{"formula": "orthorhombic NiSi", "sg": "Pnma", "case": "diffusion of interstitial lithium, short axis b, intermediate axis a, long axis c", "xc": "PBEsol on r²SCAN geometries", "remark": "not checked against measurements", "migration energy along [010] [eV]": 1.36, "barrier to migration parallel to the (100) plane [eV]": 1.53, "Em (3D) [eV]": 1.53, "formation energy of the highest transition state for Li migration, referenced to bulk Li [eV]": 2.90}
{"formula": "decomposition of adsorbed C₂H₄ to adsorbed CH₂CH and adsorbed H on the silicon-terminated (101̄1) face of hexagonal MoSi₂", "xc": "optB88-vdW//rev-vdW-DF2", "remark": "not checked against measurements", "reaction energy for separately adsorbed reactants and products [eV]": 0.13}